{"compound": "Ge interstitial in a-Ta₄₀W₃₅Si₂₅", "system": "relaxed from the largest voids, site-averaged", "method": "r2SCAN", "remark": "this method missed its lab check; a learned potential made the glass; an estimate, as the glass settled further at some sites; the glass settled further at some sites; single hops understate the barrier to diffusion", "saddle-point solution energy of the lowest-barrier hop vs. bulk Ge [eV]": 2.23}